formula	case	theory	remark	result
intermediate in the gas-phase ligand metathesis TaH(CH3O)4 + BH3 → TaH2(CH3O)3 + BH2OCH3	singlet, with both the old and the new bonds	ωB97X-D3(BJ)	-	Ta-O distance (bond that the reaction breaks) 2.10 Å; Ta-O Mayer bond order (bond that the reaction breaks) 0.54; B-H distance (bond that the reaction breaks) 1.28 Å; B-H Mayer bond order (bond that the reaction breaks) 0.66; Ta-H distance (bond that the reaction forms) 2.04 Å; Ta-H Mayer bond order (bond that the reaction forms) 0.31
post-reactive complex in the gas-phase reaction of Ta(CH3O)4(OH) with H2O to give Ta(CH3O)3(OH)2 and CH3OH	singlet	ωB97X-D3(BJ)	-	Ta-O distance (bond that the reaction breaks) 2.35 Å; Ta-O Mayer bond order (bond that the reaction breaks) 0.33; H-O distance (bond that the reaction breaks) 2.03 Å; H-O Mayer bond order (bond that the reaction breaks) 0.04; Ta-O distance (bond that the reaction forms) 2.01 Å; Ta-O Mayer bond order (bond that the reaction forms) 0.92
the fourth transition state in the aqueous cleavage of the Ta-O bond of TaO(OH)2-OTaO(OH)2 (a cluster model of Ta2O5) by H3PO4	4 further explicit waters, etchant at 1 mol/L, a path on which the metal first binds the new group; at this point: Ta-O breaks	B3LYP-D4/C-PCM	-	Ta-O distance (bond to the leaving group) 3.139 Å; magnitude of the imaginary frequency 54 cm-1
2D TaOCl2 (monolayer, NbOI2 prototype)	relaxed from a polar start	r2SCAN+rVV10	not checked against measurements; it has no polar well	Ta-O distance (Ta with 6 neighbors) 1.92 Å; shortest Ta-Cl distance (Ta with 6 neighbors) 2.44 Å; longest Ta-Cl distance (Ta with 6 neighbors) 2.52 Å
the second transition state in the aqueous cleavage of the Ta-O bond of TaO(OH)2-OTaO(OH)2 (a cluster model of Ta2O5) by HF	3 further explicit waters, etchant at 1 mol/L, a path on which the metal first binds the new group; at this point: H transfer	B3LYP-D4/C-PCM	-	Ta-O distance (bond to the leaving group) 1.937 Å; magnitude of the imaginary frequency 1231 cm-1
metathesis reaction TaH2(CH3O)3 + BH3 → TaH3(CH3O)2 + BH2OCH3 in the gas phase	-	ωB97X-D3(BJ)	-	Ta-O distance (reacting bond in the first reactant) 1.88 Å; Ta-O Mayer bond order (reacting bond in the first reactant) 1.15; Hirshfeld charge on the Ta in the first reactant 0.70 e; B-H distance (reacting bond in the second reactant) 1.20 Å; B-H Mayer bond order (reacting bond in the second reactant) 0.98; Hirshfeld charge on the B in the second reactant 0.18 e